| compound | system | functional | remark | result |
|---|---|---|---|---|
| gaseous AlH3(NCMe)⁺ | doublet, cation of: (acetonitrile)trihydridoaluminium | ωB97X-D3(BJ) | - | largest H-Al-N angle 115 degrees |
| GaN in the wurtzite structure | (0001) layer biaxially strained by -1% | PBEsol | not checked against measurements | static permittivity perpendicular to c (at fixed strain) 9.82; static permittivity along c (at fixed strain) 11.04 |